Simulation summary

Within HSE06, a copper substitutional on boron in cubic BP is found to have a nearest-neighbor Cu-P distance (charge state +1) of 2.13 Å, an off-center distance of the Cu dopant, charge state +1 of 0.11 Å, a nearest-neighbor Cu-P distance (charge state 0) of 2.11 Å, an off-center distance of the Cu dopant, charge state 0 of 0.08 Å, a nearest-neighbor Cu-P distance (charge state -1) of 2.11 Å and an off-center distance of the Cu dopant, charge state -1 of 0.06 Å.